Q: What does r²SCAN give for interstitial H in La4Ni3Rh [Pmm2]?
A: The binding energy of one added H atom is 0.58 eV, the volume that one added H atom takes up is 7.1 Å³ and the change of the cell's net moment with one H atom added is 0.00 μB.

Task: estimate the r²SCAN result for an interstitial H atom in Ta4GaC3 [No. 194].
Answer: binding energy of one added H atom -0.84 eV, volume that one added H atom takes up 1.6 Å³ and change of the cell's net moment with one H atom added 0.00 μB

Q: What does r²SCAN give for an interstitial H atom in MgHf2Ni9 [No. 123]?
A: The binding energy of one added H atom is 0.36 eV, the volume that one added H atom takes up is 1.6 Å³ and the change of the cell's net moment with one H atom added is -0.69 μB.

Q: What does r²SCAN give for an interstitial H atom in Ni3ZnB2 [No. 12]?
A: The binding energy of one added H atom is -0.45 eV, the volume that one added H atom takes up is 2.6 Å³ and the change of the cell's net moment with one H atom added is 0.00 μB.

Task: estimate the r²SCAN result for interstitial H in MnFe6Co [R-3m].
Answer: binding energy of one added H atom -0.07 eV, volume that one added H atom takes up 2.0 Å³, change of the cell's net moment with one H atom added -0.14 μB and net moment lost on adding one H atom 0.14 μB

Q: What does LDA give for an interstitial H atom in ScHf5N6 [No. 12]?
A: The binding energy of one added H atom is -1.36 eV, the volume that one added H atom takes up is 2.9 Å³ and the change of the cell's net moment with one H atom added is 0.00 μB.

Q: What does r²SCAN give for interstitial H in Fe5B2 [Cmmm]?
A: The binding energy of one added H atom is -0.26 eV, the volume that one added H atom takes up is 3.2 Å³, the change of the cell's net moment with one H atom added is 0.39 μB and the net moment lost on adding one H atom is -0.39 μB.

Task: estimate the r²SCAN result for an interstitial H atom in Nb5Ge [No. 65] (remark: in a cell of 12 atoms).
Answer: binding energy of one added H atom 0.45 eV and volume that one added H atom takes up 3.0 Å³

Task: estimate the r2SCAN+rVV10 result for an interstitial H atom in Ga2SiTe [No. 122] (remark: may include the filling of a band).
Answer: binding energy of one added H atom -1.40 eV

Q: What does r²SCAN give for an interstitial H atom in Gd2WO6 [No. 19]?
A: The binding energy of one added H atom is -0.85 eV, the volume that one added H atom takes up is 2.5 Å³ and the change of the cell's net moment with one H atom added is 1 μB.

Task: estimate the r²SCAN result for an interstitial H atom in Hf5TiC5 [No. 12].
Answer: binding energy of one added H atom 0.58 eV, volume that one added H atom takes up -0.1 Å³ and change of the cell's net moment with one H atom added 0.00 μB

Q: What does r²SCAN give for interstitial H in ZnSiSb2 [I-42d] (remark: may include the filling of a band)?
A: The binding energy of one added H atom is -1.19 eV.

Task: estimate the r²SCAN result for an interstitial H atom in TbTiP [No. 129] (remark: 4f moments left out).
Answer: binding energy of one added H atom 0.97 eV, volume that one added H atom takes up 2.8 Å³ and change of the cell's net moment with one H atom added -0.71 μB

Q: What does r²SCAN give for an interstitial H atom in Mg6In2N [No. 123] (remark: in a cell of 18 atoms)?
A: The binding energy of one added H atom is -0.14 eV and the volume that one added H atom takes up is 0.6 Å³.

Q: What does r²SCAN give for interstitial H in Y4HfN5 [I4/m]?
A: The binding energy of one added H atom is -0.62 eV, the volume that one added H atom takes up is 4.8 Å³ and the change of the cell's net moment with one H atom added is 0.00 μB.

Task: estimate the r²SCAN result for an interstitial H atom in Pb16Zr12Ti3RuO48 [No. 1].
Answer: binding energy of one added H atom 0.02 eV, volume that one added H atom takes up 9.7 Å³ and change of the cell's net moment with one H atom added -1 μB

Task: estimate the r²SCAN result for an interstitial H atom in Mg3HfCu8 [No. 156].
Answer: binding energy of one added H atom -0.10 eV, volume that one added H atom takes up 3.6 Å³ and change of the cell's net moment with one H atom added 0.00 μB

Q: What does r²SCAN give for an interstitial H atom in ZrNbAl6 [No. 123]?
A: The binding energy of one added H atom is -0.23 eV, the volume that one added H atom takes up is 1.2 Å³ and the change of the cell's net moment with one H atom added is 0.00 μB.

Q: What does r²SCAN give for an interstitial H atom in Pd14AgSb [No. 139]?
A: The binding energy of one added H atom is 0.17 eV, the volume that one added H atom takes up is 3.9 Å³ and the change of the cell's net moment with one H atom added is 0.00 μB.

Q: What does r²SCAN give for an interstitial H atom in HfZr2C3 [No. 164]?
A: The binding energy of one added H atom is -0.60 eV, the volume that one added H atom takes up is 2.7 Å³ and the change of the cell's net moment with one H atom added is 0.00 μB.

Q: What does r²SCAN give for interstitial H in Al8Ge [I4/mmm]?
A: The binding energy of one added H atom is -0.68 eV, the volume that one added H atom takes up is 4.0 Å³ and the change of the cell's net moment with one H atom added is 0.00 μB.

Task: estimate the r2SCAN+rVV10 result for an interstitial H atom in LaPdSb [No. 194].
Answer: binding energy of one added H atom -0.03 eV, volume that one added H atom takes up 3.1 Å³ and change of the cell's net moment with one H atom added 0.00 μB

Q: What does r²SCAN give for an interstitial H atom in W11Mo5 [No. 6]?
A: The binding energy of one added H atom is -0.66 eV, the volume that one added H atom takes up is 2.9 Å³ and the change of the cell's net moment with one H atom added is 0.00 μB.

Q: What does r²SCAN give for an interstitial H atom in Co5Ga [No. 12]?
A: The binding energy of one added H atom is -0.29 eV, the volume that one added H atom takes up is 2.2 Å³, the change of the cell's net moment with one H atom added is -0.35 μB and the net moment lost on adding one H atom is 0.35 μB.